First-principles data

We ran DFT (PBE) on orthorhombic Si3CGe2 [Imm2] (+2% uniaxial strain along [010], other dimensions held) and found that its density of states within about 0.2 eV of the Fermi energy is 0.087 states/eV per atom, its elastic strain energy is 4.485 meV/atom and its uniaxial stress (tension positive) is 4.207 GPa.
When cubic Rh3GdB [Pm-3m] is calculated with DFT-LDA, the density of states within about 0.2 eV of the Fermi energy is 0.676 states/eV per atom, the spin polarization near the Fermi level is -0.52 % and the largest single-site spin moment (m_max) is 7.083 μ_B.
We ran DFT (PBE) on L12 Pd3La [Pm-3m] (-3% biaxial strain in the (001) plane, other dimensions held) (remark: doubtful) and found that its density of states within about 0.2 eV of the Fermi energy is 0.240 states/eV per atom.
When orthorhombic NiPdSi2 [Pmn21] is calculated with r2SCAN meta-GGA, the density of states within about 0.2 eV of the Fermi energy is 0.286 states/eV per atom.